Crystal, Symmetry, System, Method, Remark, Result
W3S4Se2, -, sheet, GFN1-xTB (tight binding), -, calculated direct band gap 2.138 eV
B1 TaC, -, +1.5% [001] uniaxial strain, PET-MAD-S 1.6 (machine-learned potential), -, lowest zone-center optical phonon frequency (negative if imaginary) 464.8 cm^-1
MoNbTi2N4, P3m1, +1% [1-100] uniaxial strain, SevenNet-l3i5 (machine-learned potential), -, mean atomic volume 10.6 A^3/atom
ScGe2InTe5, P3m1, "+1% biaxial strain parallel to (0001), zero out-of-plane strain", rVV10, -, ⟨dNN⟩ 2.963 Å; shortest Ge nearest-neighbour distance 2.983 Å; maximum distance from Ge to its first-shell neighbors 3.154 Å
SnGaScMgN4, Pm, +2.4% (100) biaxial strain, PBEsol, doubtful, mean high-frequency relative permittivity 6.577
Sn, Ia-3, -, PBEsol, -, lowest zone-center optical phonon frequency (negative if imaginary) 29.18 cm^-1
ordered Mg0.75Cd0.25, Pm-3m, +0.8% [001] uniaxial strain, CHGNet 0.3.0 (machine-learned potential), without LO-TO splitting, maximum zone-center phonon frequency (no LO-TO splitting) 181 cm^-1
wurtzite MgTe, -, -, rSCAN, -, conduction-band effective mass 0.19 m₀
zinc-blende AlP, F-43m, +0.8% biaxial strain in the (111) plane, GLLB-SC, -, conduction-band effective mass 0.35 m₀
MoTiGe2Si2, C2, -, PBE, -, mean atomic volume 14.8 A^3/atom
PbGeSiO6, P2, -, PBE, doubtful, orientationally averaged effective hole mass (harmonic average) 2.999 m₀
ordered W0.5Mo0.5Si2, Cmme, "+2% biaxial strain parallel to (010), zero out-of-plane strain", PBEsol, -, ⟨dNN⟩ 2.594 Å; shortest W nearest-neighbour distance 2.624 Å; maximum distance from W to its first-shell neighbors 2.651 Å
ordered In0.5Ga0.5As, P3m1, +1.6% (0001) biaxial strain, PBEsol, -, mean atomic volume 26.0 A^3/atom
Si5GeP8, Pm, -, SevenNet-0 (machine-learned potential), -, lowest zone-center optical phonon frequency (negative if imaginary) -66.27 cm^-1
CrSm2B2, P4_2/mnm, -, PBE, -, E_form 0.04 eV per atom
CaAs2O6, P-31m, -, PBE, doubtful, orientationally averaged effective hole mass (harmonic average) 3.434 m₀